Calculated properties

Compound & Symmetry & Theory & Remark & Result \\
\hline
tetragonal Rb$_{10}$O$_{3}$Br$_{4}$ & I4/mmm & r²SCAN+rVV10 & - & average Rb Bader charge 0.80 e; average O Bader charge -1.52 e; average Br Bader charge -0.85 e \\
Ca3Zn4Sn2 & C2/m & r²SCAN & metallic, and in good metals electrons carry most of the heat & Pugh's ductility index (B/G) 1.33; longitudinal elastic wave velocity (v$_{l}$) 4.21 km/s; transverse sound velocity 2.58 km/s; average acoustic velocity 2.85 km/s; Debye temperature θ$_{D}$ 298 K; minimum lattice thermal conductivity 0.64 W/(m·K) \\
monoclinic Tl$_{2}$Sn$_{2}$S$_{5}$ & C2/c & r²SCAN+rVV10 & - & compression modulus 35 GPa \\
triclinic Rb$_{2}$MnGeI$_{6}$ & P1 & r²SCAN+U+rVV10 & - & convex hull distance ΔE$_{hull}$ 40 meV per atom; density ρ 4.16 g/cm^3; heat of formation with spin-orbit effects included -0.990 eV per atom \\
RbKTiCl6 & P312 & r²SCAN+rVV10 & - & NN Ti–Cl separation 2.35 Å; NN K–Cl separation 3.06 Å; NN Rb–Cl separation 3.25 Å \\
triclinic C$_{13}$H$_{13}$N$_{3}$O$_{6}$ & P$\bar{1}$ & r²SCAN+rVV10 shifted to the HSE06 gap & - & refractive index extrapolated to infinite wavelength 1.75; high-frequency dielectric constant 3.06; RI at 589 nm 1.79; static electronic birefringence 0.280; Δn(589 nm) 0.322; V$_{d}$ 23 \\
Ir2O2F3 & C2/c & r²SCAN & - & NN Ir–O separation 1.95 Å; NN Ir–F separation 2.02 Å \\
LaMgIn4O8 & R3m & r²SCAN & - & unscreened free-electron (Drude) plasma energy 2.47 eV; lowest plasmon excitation energy 0.99 eV; interband transition threshold 1.12 eV; above-plasmon transparency window width 0.13 eV; solar absorptance at zero transmittance 80 %; T$_{vis}$ of a 10 nm film 92 % \\
trigonal Ce$_{2}$ONSe & P3m1 & r²SCAN & - & density of electronic states at ε$_{F}$ 0.99 per eV per atom \\
tetragonal ScPd$_{9}$Sb$_{2}$ & P4/mmm & r²SCAN & - & ρλ product along the least favorable axis 52.4 ×10⁻¹⁶ Ω m² \\
monoclinic Fe$_{2}$O(BO$_{3}$) & Pc & r²SCAN+U & - & convex hull distance ΔE$_{hull}$ 0.0 meV per atom; density ρ 4.46 g/cm^3 \\
monoclinic K$_{2}$ThSe$_{3}$ & C2/m & r²SCAN+rVV10 & - & electric field gradient (EFG) V$_{zz}$ at thorium nuclei 3.68 ×10²¹ V/m²; electric field gradient asymmetry η at the thorium nucleus 0.38; magnitude of e²qQ/h at the Th site 276 MHz; highest NQR transition frequency for Th 80.7 MHz \\